First-principles data

Ga4B6O15 (R3), at 300 K by DFT (r2SCAN) → intragranular κ_lat along the a axis (grain size 100 nm) 3.0 W/m-K, intragranular κ_lat along the b axis (grain size 100 nm) 3.0 W/m-K, lattice thermal conductivity along the c axis within a single 100 nm grain 7.0 W/m-K
Cl1 Cr1 O1 (Pmmn, No. 59), T = 600 K by r2SCAN+U+rVV10 → intragranular κ_lat along the a axis (grain size 100 nm) 14 W/m-K, intragranular κ_lat along the b axis (grain size 100 nm) 10 W/m-K, lattice thermal conductivity along the c axis within a single 100 nm grain 0.56 W/m-K
O3-type NaCrS2 (R-3m), at 300 K by DFT (r2SCAN) → intragranular κ_lat along the a axis (grain size 100 nm) 9.8 W/m-K, intragranular κ_lat along the b axis (grain size 100 nm) 9.8 W/m-K, lattice thermal conductivity along the c axis within a single 100 nm grain 2.8 W/m-K
Ba1 P3 (P21/c, No. 14), T = 300 K by r2SCAN+rVV10 → intragranular κ_lat along the a axis (grain size 100 nm) 1.4 W/m-K, intragranular κ_lat along the b axis (grain size 100 nm) 1.1 W/m-K, lattice thermal conductivity along the c axis within a single 100 nm grain 1.5 W/m-K